tetragonal ordered In₀.₅Al₀.₅Sb (space group P4̄m2, no. 115) was studied in GW (G0W0 from r²SCAN), where its computed max. energy gap near EF equals 1.174 eV and its computed ε(lowest unoccupied) − ε(highest occupied) equals 1.174 eV. Within r²SCAN+SOC, the (100) surface of Ag2Al (space group P4/nmm) (4.3 Å film) (remark: doubtful) is found to have an electronic DOS in a window of about ±0.2 eV centered on the Fermi energy of 0.332 states/eV per atom. tetragonal Fe₈Co (space group I4/mmm, no. 139) was studied in GAM, where its electronic DOS in a window of about ±0.4 eV centered on the Fermi energy equals 0.711 states/eV per atom, its degree of spin polarisation around EF equals -63.51 % and its largest local magnetic moment (spin contribution) equals 2.739 μB. Within HSE12s, a (110)-oriented surface of tetragonal VAgAl₂ (space group P4/mmm, no. 123) (3.9 Å film) (remark: doubtful: it includes the strain energy of another functional's geometry) is found to have a surface energy per unit area of 1.52 J/m2. A (101̄0)-oriented surface of trigonal Mn₂ZnO₆ (space group P3̄1m, no. 162) (12.4 Å film) was studied in HSE06 (remark: doubtful: it includes the strain energy of another functional's geometry), where its surface energy per unit area equals -0.08 J/m2. Within EAM (force field), the (11-20) surface of CoCuAl5 (space group R3m) (5.6 Å film) is found to have a surface energy per unit area of 1.27 J/m2. Within r²SCAN+rVV10, Co2MgSi (space group Immm) is found to have a computed VBM–CBM gap of 0.00 eV. Within PBEsol, a Ga_{Si} center in gittinsite (CaZrSi₂O₇) (1 in 6) is found to have a computed max. energy gap near EF of 4.806 eV and a computed ε(lowest unoccupied) − ε(highest occupied) of 0.000 eV. Within vdW-DF-cx, a W_{Zr} center (15-fold site) in orthorhombic Zr₃AlN (space group Cmcm, no. 63) (1 in 18) is found to have an electronic DOS in a window of about ±0.4 eV centered on the Fermi energy of 0.578 states/eV per atom. Within MVS, rhombohedral Sc₃GaO₆ (space group R3̄, no. 148) is found to have a computed max. energy gap near EF of 5.270 eV and a computed ε(lowest unoccupied) − ε(highest occupied) of 5.270 eV. Within PBEsol, the (10-10) surface of LiYCu2P2 (space group P-3m1) (6.8 Å film) is found to have a surface energy per unit area of 1.71 J/m2. Within MACE-MPA-0 (machine-learned potential), orthorhombic ordered Zr₂ZnIn₀.₇₅Ga₀.₂₅ (space group Immm, no. 71) (remark: doubtful) is found to have an energy relative to the composition-weighted average of Zr₂ZnIn and Zr₂ZnGa in their I4/mmm forms of 2.231 meV atom⁻¹.